Simulation summary

r²SCAN+rVV10//rev-vdW-DF2 gives the reaction Rh(acac)(CO)2* + H* → Rh(CO)2* + Hacac* on Rh(100) (Hacac: acetylacetone (enol), acac: acetylacetonate) (remark: the same calculation in rev-vdW-DF2 missed its lab check; DFT didn't follow the whole path) an ETS − EIS, with the reactants adsorbed separately as the initial state of 1.67 eV.